| Crystal | Symmetry | Case | Theory | Result |
|---|---|---|---|---|
| Ta3Os | Pm-3n | - | r2SCAN | density 17.89 g cm⁻³; nearest-neighbor distance averaged over all atoms 2.648 angstrom; length of lattice vector a 5.143 angstrom; mean distance between the osmium site and the 12 closest atoms 2.875 angstrom |
| MnFe5PtNi | Amm2 | - | PBEsol | density 10.23 g cm⁻³; nearest-neighbor distance averaged over all atoms 2.450 angstrom; length of lattice vector a 2.888 angstrom; lattice parameter b 8.169 angstrom; length of lattice vector c 8.093 angstrom; mean distance between the nickel site and the 14 closest atoms 2.620 angstrom |
| BiIn2AgSe2 | I-4m2, No. 119 | - | r2SCAN | density 6.206 g cm⁻³; nearest-neighbor distance averaged over all atoms 2.703 angstrom; length of lattice vector a 4.482 angstrom; length of lattice vector c 18.76 angstrom; mean distance between the silver site and the 4 closest atoms 2.665 angstrom |
| α-CF4 | C2/c | - | HSE06+D3 | density 2.177 g cm⁻³; nearest-neighbor distance averaged over all atoms 1.326 angstrom; lattice parameter β (conventional cell) 119.4 deg |
| HgCaGe | P4/nmm, No. 129 | - | r2SCAN | density 7.175 g cm⁻³; nearest-neighbor distance averaged over all atoms 2.948 angstrom; length of lattice vector a 4.487 angstrom; length of lattice vector c 7.203 angstrom; minimum nearest-neighbour distance for Hg 2.888 angstrom |
| Cu4PtNb | F-43m, No. 216 | +2.4% biaxial strain in the (001) plane | r2SCAN | density 11.35 g cm⁻³; nearest-neighbor distance averaged over all atoms 2.516 angstrom; shortest Pt nearest-neighbour distance 2.765 angstrom; longest Pt–X distance (X = first-shell neighbor) 2.954 angstrom; lattice strain Δd/d0 of the (001) planes -2.041 % |
| Zr5S4Se6 | P3m1, No. 156 | - | r2SCAN+D3(BJ) | density 4.803 g cm⁻³; nearest-neighbor distance averaged over all atoms 2.621 angstrom; length of lattice vector a 3.739 angstrom; length of lattice vector c 30.22 angstrom; mean distance between the zirconium site and the 6 closest atoms 2.639 angstrom |
| LiNi2AgSc4 | R-3m, No. 166 | - | r2SCAN | density 4.894 g cm⁻³; nearest-neighbor distance averaged over all atoms 2.776 angstrom; length of lattice vector a 4.610 angstrom; length of lattice vector c 22.78 angstrom; mean distance between the lithium site and the 8 closest atoms 2.818 angstrom |